First-principles data

We ran r2SCAN+rVV10 on R-stacked 2L-MoSe2 halfway along the sliding coordinate connecting the AbA BcB and AbA CaC states (with +1% biaxial strain applied, stacking notation starts at the bottom, capitals mark anions) (remark: not checked against measurements) and found that its energy relative to AbA BcB stacking is 15.85 meV per unit cell and its interlayer spacing between the facing atomic planes is 3.348 Å.

We ran HSE06-D3(BJ) on r2SCAN+rVV10 geometries on a parallel bilayer of trigonal prismatic MoS2 with metal over metal and anion over anion (with +1% biaxial strain applied, stacking notation starts at the bottom, capitals mark anions) (remark: not checked against measurements; sensitive to the layer spacing, which this method didn't relax) and found that its energy relative to AbA BcB stacking is 118.71 meV per unit cell.

When a parallel bilayer of trigonal prismatic WS2 with metal over metal and anion over anion (with +1% biaxial strain applied, stacking notation starts at the bottom, capitals mark anions) is calculated with LDA (remark: not checked against measurements), the energy relative to AbA BcB stacking is 66.30 meV per unit cell and the interlayer spacing between the facing atomic planes is 3.674 Å.

When a bilayer of WSSe (Se-W-S from the bottom) on WSe2 midway between AbA BcB and AbA CaC stacking (registry given bottom first, anions in caps, strained to a shared lattice constant a) is calculated with rev-vdW-DF2 in Quantum ESPRESSO on VASP's geometries (remark: not checked against measurements; sensitive to the choice of valence shells), the energy relative to AbA BcB stacking is 12.84 meV per unit cell.